Simulation summary

According to PBEsol ΔSCF on r²SCAN+rVV10 geometries, a surface O atom (bonded to 2 Al, and to Mg of the adsorbate; level with the adsorbate-free surface's top heavy atom; one of 2 alike) beside the adsorbed product of the step O-H* + O-Mg(C5H5)* → (O)2Mg* + CpH (earlier: MgCp2 binds at O-H and loses Cp as CpH) on hydroxylated α-Al₂O₃(0001) surface with 15.3 bridging OH groups per nm² (areal coverage of 0.73 per square nanometer) (remark: its lab check passed, but had no case like this; the product may have lower forms) has a binding energy Eb of the oxygen 1s level with respect to the vacuum level of the surface without adsorbates (calibrated to one measured line) of 533.53 eV and a ΔBE(O 1s) vs. the substrate peak of -0.82 eV.